Computed values

Calculations on a neutral Na atom interacting with a neutral Cu atom in vacuum (lowest-energy state found, classical scattering from the repulsive branch, as a function of c.m. collision energy) with scalar-relativistic CCSD(T) (remark: not checked against measurements; less sure, as one determinant describes the pair poorly) yield a momentum-transport cross section for collisions at 100 eV of 2.72 Å², a momentum-transport cross section for collisions at 300 eV of 1.60 Å², a momentum-transport cross section for collisions at 1000 eV of 0.751 Å² and a momentum-transport cross section for collisions at 3000 eV of 0.345 Å².
With scalar-relativistic LDA, we obtain for a neutral As atom interacting with a neutral Ba atom in vacuum (lowest-energy state found, classical scattering from the repulsive branch, as a function of c.m. collision energy) (remark: not checked against measurements) a momentum-transport cross section for collisions at 100 eV of 5.21 Å², a momentum-transport cross section for collisions at 300 eV of 3.21 Å², a momentum-transport cross section for collisions at 1000 eV of 1.75 Å² and a momentum-transport cross section for collisions at 3000 eV of 0.918 Å².
Calculations on a neutral As atom interacting with a neutral Hf atom in vacuum (lowest-energy state found, classical scattering from the repulsive branch, as a function of c.m. collision energy) with scalar-relativistic LDA (remark: not checked against measurements) yield a momentum-transport cross section for collisions at 100 eV of 4.60 Å², a momentum-transport cross section for collisions at 300 eV of 2.95 Å², a momentum-transport cross section for collisions at 1000 eV of 1.67 Å² and a momentum-transport cross section for collisions at 3000 eV of 0.940 Å².
Calculations on a neutral Mo atom interacting with a neutral La atom in vacuum (lowest-energy state found, classical scattering from the repulsive branch, as a function of c.m. collision energy) with scalar-relativistic MP2 (remark: not checked against measurements; far from CCSD(T), as second order isn't enough) yield a momentum-transport cross section for collisions at 100 eV of 5.22 Å².
Calculations on an isolated pair of neutral Rb and Ru atoms (lowest electronic state found, classical scattering by the repulsive part of the potential, by centre-of-mass energy) with scalar-relativistic LDA (remark: not checked against measurements) yield a momentum-transport cross section for collisions at 100 eV of 4.61 Å², a momentum-transport cross section for collisions at 300 eV of 3.00 Å², a momentum-transport cross section for collisions at 1000 eV of 1.67 Å² and a momentum-transport cross section for collisions at 3000 eV of 0.870 Å².
With scalar-relativistic LDA, we obtain for a neutral Mg atom interacting with a neutral Al atom in vacuum (lowest-energy state found, classical scattering from the repulsive branch, as a function of c.m. collision energy) (remark: not checked against measurements) a momentum-transport cross section for collisions at 100 eV of 2.43 Å², a momentum-transport cross section for collisions at 300 eV of 1.35 Å², a momentum-transport cross section for collisions at 1000 eV of 0.565 Å² and a momentum-transport cross section for collisions at 3000 eV of 0.224 Å².
With scalar-relativistic r2SCAN, we obtain for a neutral Co atom interacting with a neutral Se atom in vacuum (lowest-energy state found, classical scattering from the repulsive branch, as a function of c.m. collision energy) (remark: not checked against measurements) a momentum-transport cross section for collisions at 100 eV of 3.61 Å², a momentum-transport cross section for collisions at 300 eV of 2.31 Å², a momentum-transport cross section for collisions at 1000 eV of 1.26 Å² and a momentum-transport cross section for collisions at 3000 eV of 0.632 Å².
With scalar-relativistic Hartree-Fock, we obtain for an isolated pair of neutral Ga and Bi atoms (lowest electronic state found, classical scattering by the repulsive part of the potential, by centre-of-mass energy) (remark: not checked against measurements) a momentum-transport cross section for collisions at 100 eV of 4.92 Å², a momentum-transport cross section for collisions at 300 eV of 3.19 Å², a momentum-transport cross section for collisions at 1000 eV of 1.83 Å² and a momentum-transport cross section for collisions at 3000 eV of 1.00 Å².
Calculations on a neutral V atom interacting with a neutral Cs atom in vacuum (lowest-energy state found, classical scattering from the repulsive branch, as a function of c.m. collision energy) with scalar-relativistic MP2 (remark: not checked against measurements; less sure, as one determinant describes the pair poorly) yield a momentum-transport cross section for collisions at 100 eV of 4.75 Å², a momentum-transport cross section for collisions at 300 eV of 2.90 Å², a momentum-transport cross section for collisions at 1000 eV of 1.50 Å² and a momentum-transport cross section for collisions at 3000 eV of 0.776 Å².
Calculations on an isolated pair of neutral Cu and Sr atoms (lowest electronic state found, classical scattering by the repulsive part of the potential, by centre-of-mass energy) with scalar-relativistic MP2 (remark: not checked against measurements; less sure, as one determinant describes the pair poorly) yield a momentum-transport cross section for collisions at 100 eV of 3.86 Å², a momentum-transport cross section for collisions at 300 eV of 2.41 Å², a momentum-transport cross section for collisions at 1000 eV of 1.37 Å² and a momentum-transport cross section for collisions at 3000 eV of 0.718 Å².
Calculations on a neutral Li atom interacting with a neutral Be atom in vacuum (lowest-energy state found, classical scattering from the repulsive branch, as a function of c.m. collision energy) with scalar-relativistic CCSD(T) (remark: not checked against measurements) yield a momentum-transport cross section for collisions at 100 eV of 0.693 Å², a momentum-transport cross section for collisions at 300 eV of 0.270 Å² and a momentum-transport cross section for collisions at 1000 eV of 0.0692 Å².
Calculations on a neutral F atom interacting with a neutral Ne atom in vacuum (lowest-energy state found, classical scattering from the repulsive branch, as a function of c.m. collision energy) with scalar-relativistic PBE0 (remark: not checked against measurements) yield a momentum-transport cross section for collisions at 100 eV of 1.61 Å², a momentum-transport cross section for collisions at 300 eV of 0.860 Å², a momentum-transport cross section for collisions at 1000 eV of 0.382 Å² and a momentum-transport cross section for collisions at 3000 eV of 0.143 Å².
With scalar-relativistic MP2, we obtain for a neutral B atom interacting with a neutral O atom in vacuum (lowest-energy state found, classical scattering from the repulsive branch, as a function of c.m. collision energy) (remark: not checked against measurements) a momentum-transport cross section for collisions at 100 eV of 1.13 Å², a momentum-transport cross section for collisions at 300 eV of 0.562 Å², a momentum-transport cross section for collisions at 1000 eV of 0.195 Å² and a momentum-transport cross section for collisions at 3000 eV of 0.0629 Å².
Calculations on a neutral Se atom interacting with a neutral Ag atom in vacuum (lowest-energy state found, classical scattering from the repulsive branch, as a function of c.m. collision energy) with scalar-relativistic r2SCAN (remark: not checked against measurements) yield a momentum-transport cross section for collisions at 100 eV of 4.50 Å², a momentum-transport cross section for collisions at 300 eV of 2.94 Å², a momentum-transport cross section for collisions at 1000 eV of 1.64 Å² and a momentum-transport cross section for collisions at 3000 eV of 0.857 Å².
With scalar-relativistic MP2, we obtain for an isolated pair of neutral Rb and Nb atoms (lowest electronic state found, classical scattering by the repulsive part of the potential, by centre-of-mass energy) (remark: not checked against measurements; less sure, as one determinant describes the pair poorly) a momentum-transport cross section for collisions at 100 eV of 4.97 Å², a momentum-transport cross section for collisions at 300 eV of 3.09 Å², a momentum-transport cross section for collisions at 1000 eV of 1.63 Å² and a momentum-transport cross section for collisions at 3000 eV of 0.846 Å².
With scalar-relativistic PBE0, we obtain for an isolated pair of neutral Cl and Te atoms (lowest electronic state found, classical scattering by the repulsive part of the potential, by centre-of-mass energy) (remark: not checked against measurements) a momentum-transport cross section for collisions at 100 eV of 4.59 Å², a momentum-transport cross section for collisions at 300 eV of 2.72 Å², a momentum-transport cross section for collisions at 1000 eV of 1.38 Å² and a momentum-transport cross section for collisions at 3000 eV of 0.666 Å².
With scalar-relativistic LDA, we obtain for a neutral Mg atom interacting with a neutral In atom in vacuum (lowest-energy state found, classical scattering from the repulsive branch, as a function of c.m. collision energy) (remark: not checked against measurements) a momentum-transport cross section for collisions at 100 eV of 3.68 Å², a momentum-transport cross section for collisions at 300 eV of 2.23 Å², a momentum-transport cross section for collisions at 1000 eV of 1.10 Å² and a momentum-transport cross section for collisions at 3000 eV of 0.522 Å².
With scalar-relativistic MP2, we obtain for an isolated pair of neutral H and Cl atoms (lowest electronic state found, classical scattering by the repulsive part of the potential, by centre-of-mass energy) (remark: not checked against measurements) a momentum-transport cross section for collisions at 100 eV of 0.730 Å², a momentum-transport cross section for collisions at 300 eV of 0.298 Å², a momentum-transport cross section for collisions at 1000 eV of 0.0833 Å² and a momentum-transport cross section for collisions at 3000 eV of 0.0216 Å².
With scalar-relativistic CCSD(T), we obtain for an isolated pair of neutral Sn and Re atoms (lowest electronic state found, classical scattering by the repulsive part of the potential, by centre-of-mass energy) (remark: not checked against measurements) a momentum-transport cross section for collisions at 100 eV of 5.66 Å².
Calculations on a neutral Sb atom interacting with a neutral Pt atom in vacuum (lowest-energy state found, classical scattering from the repulsive branch, as a function of c.m. collision energy) with scalar-relativistic ωB97M-V (remark: not checked against measurements) yield a momentum-transport cross section for collisions at 100 eV of 5.70 Å², a momentum-transport cross section for collisions at 300 eV of 3.80 Å², a momentum-transport cross section for collisions at 1000 eV of 2.19 Å² and a momentum-transport cross section for collisions at 3000 eV of 1.24 Å².
Calculations on a neutral K atom interacting with a neutral I atom in vacuum (lowest-energy state found, classical scattering from the repulsive branch, as a function of c.m. collision energy) with scalar-relativistic r2SCAN (remark: not checked against measurements) yield a momentum-transport cross section for collisions at 100 eV of 5.11 Å², a momentum-transport cross section for collisions at 300 eV of 2.96 Å², a momentum-transport cross section for collisions at 1000 eV of 1.46 Å² and a momentum-transport cross section for collisions at 3000 eV of 0.712 Å².
Calculations on a neutral Co atom interacting with a neutral Au atom in vacuum (lowest-energy state found, classical scattering from the repulsive branch, as a function of c.m. collision energy) with scalar-relativistic LDA (remark: not checked against measurements) yield a momentum-transport cross section for collisions at 100 eV of 4.33 Å², a momentum-transport cross section for collisions at 300 eV of 2.79 Å², a momentum-transport cross section for collisions at 1000 eV of 1.61 Å² and a momentum-transport cross section for collisions at 3000 eV of 0.903 Å².
With scalar-relativistic Hartree-Fock, we obtain for a neutral Li atom interacting with a neutral Sb atom in vacuum (lowest-energy state found, classical scattering from the repulsive branch, as a function of c.m. collision energy) (remark: not checked against measurements) a momentum-transport cross section for collisions at 100 eV of 2.27 Å², a momentum-transport cross section for collisions at 300 eV of 1.19 Å², a momentum-transport cross section for collisions at 1000 eV of 0.492 Å² and a momentum-transport cross section for collisions at 3000 eV of 0.197 Å².
Calculations on a neutral Se atom interacting with a neutral W atom in vacuum (lowest-energy state found, classical scattering from the repulsive branch, as a function of c.m. collision energy) with scalar-relativistic ωB97M-V (remark: not checked against measurements) yield a momentum-transport cross section for collisions at 100 eV of 4.80 Å², a momentum-transport cross section for collisions at 300 eV of 3.07 Å², a momentum-transport cross section for collisions at 1000 eV of 1.73 Å² and a momentum-transport cross section for collisions at 3000 eV of 0.967 Å².
Calculations on an isolated pair of neutral Be and In atoms (lowest electronic state found, classical scattering by the repulsive part of the potential, by centre-of-mass energy) with scalar-relativistic r2SCAN (remark: not checked against measurements) yield a momentum-transport cross section for collisions at 100 eV of 2.42 Å², a momentum-transport cross section for collisions at 300 eV of 1.33 Å², a momentum-transport cross section for collisions at 1000 eV of 0.579 Å² and a momentum-transport cross section for collisions at 3000 eV of 0.241 Å².
Calculations on a neutral Si atom interacting with a neutral Se atom in vacuum (lowest-energy state found, classical scattering from the repulsive branch, as a function of c.m. collision energy) with scalar-relativistic MP2 (remark: not checked against measurements) yield a momentum-transport cross section for collisions at 100 eV of 3.43 Å², a momentum-transport cross section for collisions at 300 eV of 1.96 Å², a momentum-transport cross section for collisions at 1000 eV of 0.990 Å² and a momentum-transport cross section for collisions at 3000 eV of 0.458 Å².
With scalar-relativistic ωB97M-V, we obtain for a neutral Mn atom interacting with a neutral Cs atom in vacuum (lowest-energy state found, classical scattering from the repulsive branch, as a function of c.m. collision energy) (remark: not checked against measurements) a momentum-transport cross section for collisions at 100 eV of 4.54 Å², a momentum-transport cross section for collisions at 300 eV of 2.81 Å², a momentum-transport cross section for collisions at 1000 eV of 1.51 Å² and a momentum-transport cross section for collisions at 3000 eV of 0.792 Å².
With scalar-relativistic CCSD(T), we obtain for a neutral C atom interacting with a neutral Mg atom in vacuum (lowest-energy state found, classical scattering from the repulsive branch, as a function of c.m. collision energy) (remark: not checked against measurements) a momentum-transport cross section for collisions at 100 eV of 1.69 Å², a momentum-transport cross section for collisions at 300 eV of 0.831 Å², a momentum-transport cross section for collisions at 1000 eV of 0.339 Å² and a momentum-transport cross section for collisions at 3000 eV of 0.116 Å².
Calculations on a neutral Zn atom interacting with a neutral Zr atom in vacuum (lowest-energy state found, classical scattering from the repulsive branch, as a function of c.m. collision energy) with scalar-relativistic MP2 (remark: not checked against measurements; less sure, as one determinant describes the pair poorly) yield a momentum-transport cross section for collisions at 100 eV of 4.07 Å², a momentum-transport cross section for collisions at 300 eV of 2.50 Å², a momentum-transport cross section for collisions at 1000 eV of 1.40 Å² and a momentum-transport cross section for collisions at 3000 eV of 0.747 Å².
Calculations on a neutral Ni atom interacting with a neutral Ga atom in vacuum (lowest-energy state found, classical scattering from the repulsive branch, as a function of c.m. collision energy) with scalar-relativistic ωB97M-V (remark: not checked against measurements) yield a momentum-transport cross section for collisions at 100 eV of 3.55 Å², a momentum-transport cross section for collisions at 300 eV of 2.24 Å², a momentum-transport cross section for collisions at 1000 eV of 1.19 Å² and a momentum-transport cross section for collisions at 3000 eV of 0.602 Å².
Calculations on a neutral Tc atom interacting with a neutral Hf atom in vacuum (lowest-energy state found, classical scattering from the repulsive branch, as a function of c.m. collision energy) with scalar-relativistic LDA (remark: not checked against measurements) yield a momentum-transport cross section for collisions at 100 eV of 4.52 Å², a momentum-transport cross section for collisions at 300 eV of 3.12 Å², a momentum-transport cross section for collisions at 1000 eV of 1.87 Å² and a momentum-transport cross section for collisions at 3000 eV of 1.06 Å².
With scalar-relativistic PBE0, we obtain for an isolated pair of neutral Te and Ba atoms (lowest electronic state found, classical scattering by the repulsive part of the potential, by centre-of-mass energy) (remark: not checked against measurements) a momentum-transport cross section for collisions at 100 eV of 6.52 Å², a momentum-transport cross section for collisions at 300 eV of 3.99 Å², a momentum-transport cross section for collisions at 1000 eV of 2.18 Å² and a momentum-transport cross section for collisions at 3000 eV of 1.15 Å².